Cd2ZnS2Se (Imm2, #44) / DFT (LDA) / electron effective mass 0.09 m_0